xenon(II) fluoride (XeF2) (I4/mmm, #139) by r2SCAN+rVV10 => bulk modulus 18 GPa [lab value: bulk modulus 9.8 GPa (solid, 298 K)]
CaMg2(SO4)3 (P63/m, #176) by DFT-r2SCAN => bulk modulus 39 GPa
AgHf4N3 (R-3m) by DFT-r2SCAN => bulk modulus 198 GPa
Y6SiTe3S2 (C2/m, #12) by r2SCAN+rVV10 => bulk modulus 76 GPa
CaAg2SnSe4 (I222, #23) by r2SCAN+rVV10 => bulk modulus 34 GPa
Sr2Ni(BO3)2 (C2/m) by r2SCAN+U => bulk modulus 114 GPa
P2S7 (P21/c, #14) by r2SCAN+rVV10 => bulk modulus 12 GPa
Zr2CoP (P21/m, #11) by DFT-r2SCAN => bulk modulus 149 GPa
Mg8IrPd2 (Immm, #71) by DFT-r2SCAN => bulk modulus 74 GPa
ScNb4Ru5 (P4/mmm) by DFT-r2SCAN => bulk modulus 219 GPa
MgFeP (P4/nmm, #129) by DFT-r2SCAN => bulk modulus 105 GPa
LaSc2Zn (P4/mmm, #123) by DFT-r2SCAN => bulk modulus 50 GPa